the aqueous species In(NH3)3(OH)(H2O)2²⁺ (singlet with an octahedral ligand arrangement) was studied in ωB97M-V/SMD//B3LYP-D4 with 12 explicit outer waters, where its total intrinsic atomic orbital charge on the outer waters equals 0.28 e. Ti in place of Hf at the 180° domain wall on (010) in polar orthorhombic (Pca21) HfO2 (with the tetragonal pattern reversed and the polar layers in register, which is locally Pbca, charge 0, defect at (0, 0, 0) of the non-polar parent's cell, one defect per 53 Å² of wall) was studied in LDA on r2SCAN+rVV10 geometries (remark: not checked against measurements), where its binding energy to the wall (positive if they attract) equals 0.007 eV and its size of its energy difference between the two domains equals 0.000 eV.